| compound | space group | case | method | remark | result |
|---|---|---|---|---|---|
| uncovered (0001) face of ruthenium | - | surface Ru atom (bonded to 9 Ru, and to N of the adsorbate; 0.1 Å above the adsorbate-free surface's top heavy atom) beside intact adsorbed NEt3, adsorbed at an areal density of 0.99/nm² | r2SCAN on r2SCAN+rVV10 geometries | - | Bader effective charge of ruthenium in the ground state 0.08 e; Ru Bader charge (core-hole state, incl. hole charge) -0.20 e |
| reduced-density amorphous InGaZnO<sub>4</sub> (ρ = 5.53 g cm⁻³) | - | Ga atom (bonded to 4 O; 3.72 Å from the defect) at interstitial H (charge -1; as H on metal; nearest metals In at 1.9 Å, In at 2.0 Å, Zn at 2.2 Å, Ga at 3.2 Å and Zn at 3.3 Å) | HSE06 on r2SCAN geometries | such values missed their lab check; a learned potential made the glass; usually not the lowest form at this charge | ⁷¹Ga quadrupole coupling constant (C_Q) -21.6 MHz |
| twin boundary on (103) in MnP-type NiSi | - | - | DFT (PBEsol) | not checked against measurements; a lower structure may exist | specific grain boundary energy 0.765 J/m^2 |
| gaseous MoCl4 | - | partial pressure 10 Pa in 100 Pa of N<sub>2</sub> | r2SCAN-D4//PBE0-D3(BJ) | not checked against measurements; a ground state's spin is unsure | base-10 logarithm of the equilibrium fraction of formula units that are monomeric at 100 °C 0.0; base-10 logarithm of the equilibrium fraction of formula units that are monomeric at 200 °C 0.0; base-10 logarithm of the equilibrium fraction of formula units that are monomeric at 300 °C 0.0; base-10 logarithm of the equilibrium fraction of formula units that are monomeric at 400 °C 0.0 |
| Rb-Ga compound RbGa<sub>7</sub> | R-3m | r2SCAN-relaxed structure | PBEsol + Boltzmann transport with a constant mean free path | not checked against measurements | orbital MR (B ⊥ I, Bλ = 100 T nm, three-axis average) 3.0 %; orbital MR (B ⊥ I, Bλ = 1000 T nm, three-axis average) 76 %; orbital contribution to the longitudinal magnetoresistance at Bλ = 100 T nm, averaged over x, y and z 1.4 %; orbital contribution to the longitudinal magnetoresistance at Bλ = 1000 T nm, averaged over x, y and z 27 % |
| HfCl<sub>4</sub> on a (2×1)-O overlayer at threefold hollows on W(110), θ_O = 1/2 ML | - | coverage 0.88 per nm², reacted: split into HfCl3 (on O and W) and Cl (on W), 1 Hf-Cl bond opened | rev-vdW-DF2 | not checked against measurements; other products may be lower | reactive chemisorption energy, gas-phase reference (negative = exothermic) -2.06 eV |
| layer of atomic H on the Pt(111) surface | - | H coverage of 14.8 atoms/nm² | BEEF-vdW on rescaled rev-vdW-DF2 geometries | the same calculation in rev-vdW-DF2 missed its lab check on pure metals | mean adsorption energy per H atom (H taken from gaseous ½ H2, negative if exothermic) -0.19 eV |
| reaction Cu(iPr-amd)* → Cu(CH3CH(CH2)NC(CH3)NCH(CH3)CH3)* + H* on Al-terminated θ-CuAl2(001) precovered with 6.6 CH3 per nm² | - | 1.83 nm² cell, iPr-amd: N,N'-diisopropylacetamidinate | harmonic transition-state theory on optB88-vdW//rev-vdW-DF2 | the same calculation in rev-vdW-DF2 missed its lab check on clean surfaces' barriers; the surface itself rearranges; the layer rearranges into a higher form than its reference, and a lower one may exist; may be too fast, as any rise to the separated fragments isn't counted | log10 of the forward rate constant in s⁻¹ at 200 °C -6.1; log10 of the forward rate constant in s⁻¹ at 300 °C -2.8; log10 of the forward rate constant in s⁻¹ at 400 °C -0.5; log10 of the reactive sticking probability at 300 °C, assuming no blocking by the layer 0.0 |